Calculated properties

1. BaCdGaF7 (space group C2/c): r²SCAN V_zz(Ba) 5.44 ×10²¹ V/m², EFG asymmetry (Ba) 0.33, abs(C_Q) for Ba 31.1 MHz, position of the highest-frequency peak in the barium NQR spectrum 15.8 MHz, V_zz(Ga) -2.20 ×10²¹ V/m², EFG asymmetry (Ga) 0.82
2. La2Ga2Te (space group R-3m): r²SCAN+rVV10 real relative permittivity (n² − k²) at 633 nm 6.2, optical dielectric constant (imaginary part, 633 nm) 22
3. Sr2UN3 (space group Fddd): r²SCAN shifted to the HSE06 gap computed absorption onset relative to the band gap 0.05 eV, optical absorption edge at 10 μm⁻¹ (direct transitions only) 3.71 eV, α at 589 nm (direct transitions only) 0.00 per μm, ideal solar cell efficiency for a 0.5 μm thick absorber with direct absorption only 16.7 %
4. CsYCdCl6 (space group P312): r²SCAN+rVV10 average QTAIM atomic volume of Cs 39.4 Å3, average QTAIM atomic volume of Y 13.9 Å3, average QTAIM atomic volume of Cd 15.8 Å3, average QTAIM atomic volume of Cl 34.4 Å3
5. CaPdPt2B (space group P4/mmm): r²SCAN volume-normalized absorption cross section of a small nanosphere in water (400–700 nm) 19 μm²/μm³, volume-normalized absorption cross section of a small nanosphere in water (700–1350 nm) 6.9 μm²/μm³
6. Sc2TaCo9 (space group R-3m): r²SCAN average QTAIM atomic volume of Sc 10.3 Å3, average QTAIM atomic volume of Ta 15.8 Å3, average QTAIM atomic volume of Co 13.1 Å3
7. LiCdPS4 (space group I-4): HSE computed band-gap energy 3.98 eV
8. Tl4PbI6 (space group Pbam): r²SCAN shifted to the HSE06 gap + spin-orbit coupling static refractive index n(0) 2.62, ion-clamped dielectric constant 6.87, index of refraction at 589 nm 2.99, optical birefringence (λ → ∞) 0.020, 589 nm birefringence 0.010, optical absorption edge at 1 μm⁻¹ (direct transitions only) 2.41 eV
9. Li2TlInCl6 (space group R-3): r²SCAN+rVV10 Tl 6s orbital occupancy per atom 2.0, occupied Tl 6s band centre relative to the VBM -2.62 eV, Tl 6p orbital occupancy per atom 0.6, In 5s orbital occupancy per atom 0.8, occupied In 5s band centre relative to the VBM -6.14 eV, In 5p orbital occupancy per atom 1.4
10. Sc5Ag4Au (space group P4/mmm): r²SCAN C11 125 GPa, C12 78.8 GPa, C13 78.2 GPa, C33 124 GPa, C44 49.3 GPa, C66 48.9 GPa
11. Hf3V8W (space group P3m1): r²SCAN hyperbolic spectral bandwidth Δ(ħω) 0.00 eV, average interband ε₂ between 800 and 2500 nm 53
12. Hf3NiSi3 (space group C2/m): r²SCAN ΔE_f -0.89 eV/atom
13. In4Ti3Br12 (space group Cm): r²SCAN+U+rVV10 electron effective mass for density of states calculations 7.3 m0, effective density of states in the conduction band at 300 K 5e+20 cm^-3, ΔE to next CB (same spin) 0.01 eV, effective mass of a hole (m*_h) 17 m0, hole DOS effective mass 8.2 m0, effective DOS N_v (T = 300 K) 5.9e+20 cm^-3
14. NiAuSn (space group F-43m): r²SCAN ε_2 at 3 eV excluding the intraband (Drude) term 10, ε_2 at 5 eV excluding the intraband (Drude) term 5.8
15. CeTiGe (space group P4/nmm): r²SCAN average QTAIM atomic volume of Ce 25.1 Å3, average QTAIM atomic volume of Ti 14.1 Å3, average QTAIM atomic volume of Ge 29.0 Å3
16. MnAuBr6 (space group C2/m): HSE computed band-gap energy 1.24 eV
17. K2Pb2SeS2 (space group C2/m): r²SCAN+rVV10 average QTAIM atomic volume of K 21.8 Å3, average QTAIM atomic volume of Pb 34.5 Å3, average QTAIM atomic volume of Se 42.7 Å3, average QTAIM atomic volume of S 33.9 Å3
18. Zn(IO3)2·2H2O (space group P-1): r²SCAN+rVV10 electron effective mass at 17° from the b axis 0.65 m0, m_e* at 23° from the (100) plane normal 1.3 m0, m_e* at 18° from the ab-plane normal 1.7 m0
19. TaNb2Se4 (space group C2/m): r²SCAN computed energy gap including spin-orbit interaction 0.00 eV
20. La3Os2O10 (space group C2/m): r²SCAN ratio of bulk modulus to shear modulus 2.32, longitudinal speed of sound 5.10 km s⁻¹, sound velocity v_T (shear mode) 2.67 km s⁻¹, Debye-averaged speed of sound 2.99 km s⁻¹, Debye temperature (Θ_D) 377 K, κ_min 1.0 W/m·K
21. CaNiZn (space group Imma): r²SCAN resistivity × MFP, worst axis 16.9 ×10⁻¹⁶ Ω m²
22. AuBrF (space group Imma): r²SCAN+rVV10 minimum gold–fluorine bond distance d_min 2.00 Å, minimum gold–bromine bond distance d_min 2.43 Å
23. CaMgGa (space group Pmmn): r²SCAN C44 37.8 GPa, C55 32.7 GPa, C66 45.0 GPa
24. Sr2VS4 (space group Pnn2): r²SCAN+rVV10 spontaneous magnetization 0.066 T
25. rubidium hexafluoroniobate (space group R-3): r²SCAN shifted to the HSE06 gap real part of the refractive index at 589 nm with the electric field perpendicular to c 1.53, refractive index for 589 nm light polarised parallel to the c-axis 1.55
26. Sc14ZrAl (space group Amm2): r²SCAN mean atomic volume 24.1 Å³/atom
27. NaCl-type dysprosium monosulfide: r²SCAN partial DOS of Dy 5d states at E_F per eV and Dy atom 0.69, partial DOS of S 3p states at E_F per eV and S atom 0.077
28. TiPdZn2 (space group F-43m): r²SCAN B_0 144 GPa
29. BaV2O4(SeO3)2·H2O (space group P2_1/c): r²SCAN energy separation ΔE to the next valence band 0.00 eV
30. MnVSe4 (space group C2/m): r²SCAN+rVV10 abs(C_Q) for V 4.76 MHz, position of the highest-frequency peak in the vanadium NQR spectrum 1.00 MHz
31. Sc4Ag2ZnIn (space group R-3m): r²SCAN real relative permittivity (n² − k²) at 633 nm 1.7, optical dielectric constant (imaginary part, 633 nm) 12
32. TiTe5 (space group Cm): r²SCAN+rVV10 hole DOS effective mass 1.6 m0, effective DOS N_v (T = 300 K) 4.8e+19 cm^-3, energy separation ΔE to the next valence band 0.25 eV